Within LDA, Mg$_2$ZnO$_3$ (P3m1) (+0.8% equibiaxial strain in (0001)) is found to have a volume of 11.5 Å³/atom. Cs4SnTeS3 (Imm2) (Cm order with 33% unlike pairs) was studied in PW91 (remark: doubtful: it includes the strain energy of another functional's geometry), where its energy relative to the R3m order equals -3.468 meV/atom. Within PBEsol, an ultrathin sheet of GST124 (GeSb$_2$Te$_4$) is found to have a mean distance to the nearest neighbour of 2.966 Å, a height between the outermost atoms of 10.75 Å, a lattice constant a of 4.221 Å and a mean distance from the Sb site to its 6 nearest neighbours of 3.061 Å. ZrSiC$_2$ (P3m1) was studied in PET-OMat-S (machine-learned potential), where its bulk modulus equals 153 GPa. ZrPtS4 (P2/m) was studied in vdW-DF-C09, where its computed smallest direct gap equals 0.759 eV. Within r2SCAN, Sn3Sb4 (I-43d) (at 3 GPa) (remark: doubtful: it includes the strain energy of another functional's geometry) is found to have an enthalpy relative to the P63/m structure of -67.28 meV/atom. Within GFN1-xTB (tight binding), ordered TiS$_{0.5}$Se$_{1.5}$ (P3m1) (remark: doubtful: it relaxed to a cell whose proportions differ from the given one's by over 8%) is found to have a volume of 18.7 Å³/atom. Within LAK, Cd$_6$SSe$_2$Te$_3$ (C2) (remark: doubtful: the gap is so narrow that the bands may be crossed or inverted) is found to have a computed band gap of 0.12 eV. B$_2$NP (P-4m2) was studied in PBE, where its mean electron effective mass equals 0.29 m_e. HfNb$_5$CN$_5$ (P4mm) was studied in r2SCAN, where its density of states within about 0.4 eV of the Fermi level equals 0.421 states/eV per atom. Within PBE, PbMg5Se6 (P3m1) is found to have a density of 3.856 g/cm³, a mean distance to the nearest neighbour of 2.625 Å, a lattice constant a of 4.295 Å, a lattice constant c of 21.64 Å and a mean distance from the Mg site to its 4 nearest neighbours of 2.604 Å. Within PBEsol, CoAgAl$_2$ (P4/mmm) (ε = +2% along [001], all other strain components zero) is found to have a mean distance to the nearest neighbour of 2.555 Å, a shortest distance from Ag to its first shell of neighbours of 2.846 Å and a longest distance from Ag to its first shell of neighbours of 2.851 Å.